Crystal  Symmetry  Case  Functional  Result  experiment
skutterudite Sn$_3$Ir$_2$Te$_3$  -  (10-11) face  DFT-r2SCAN  surface energy 0.92 J m⁻²  -
La$_9$Co$_2$Sn$_3$  P-3m1, No. 164  -  r2SCAN, with independent particles  extinction coefficient k of the film at 193 nm 2.12; optical constant n of the film at a wavelength of 193 nm 0.53  -
Sr$_2$Zr$_7$O$_{16}$  R-3, No. 148  -  DFT-HSE06  calculated smallest valence-to-conduction band separation at the same k-point 5.85 eV; calculated band gap including spin-orbit coupling 5.68 eV  -
NbAl3  Pm-3m  (111) surface  r2SCAN+rVV10  surface energy 1.04 J m⁻²  -
DyZrSn  P4/nmm, No. 129  -  DFT-r2SCAN  bulk modulus B$_0$ 79 GPa  -
alpha-Li$_3$BN$_2$  -  -  HSE06, on the structure from r2SCAN  high-frequency dielectric constant (HSE06) 3.58  -
BiIn$_2$O$_5$  C2/c, No. 15  (110) face  DFT-r2SCAN  surface energy 0.69 J m⁻²  -
defect chalcopyrite ZnGa$_2$Se$_4$  -  -  DFT-r2SCAN  calculated smallest valence-to-conduction band separation at the same k-point 2.01 eV  band gap = 2.2 eV (defect chalcopyrite, 298 K, approximate)
InBi  F-43m  -  r2SCAN with spin-orbit coupling  E$_{inv}$ (r2SCAN, negative for inverted bands) -2.12 eV  -
Zn$_3$CoFe$_8$O$_{16}$  R3m, No. 160  -  r2SCAN+U  magnetization M 0.00 μ_B/atom  -
SrIn$_4$  C2/m, No. 12  -  DFT-r2SCAN  formation energy from the elements -0.41 eV atom⁻¹  -
Ba$_3$As$_4$O$_{12}$  Im-3m, No. 229  -  G0W0 from r2SCAN  G0W0 band narrowing at the Fermi level (r2SCAN starting point) -8 %; occupied bandwidth from G₀W₀ on top of r²SCAN 14.62 eV; Z(E$_F$) from r2SCAN-based G0W0 0.702  -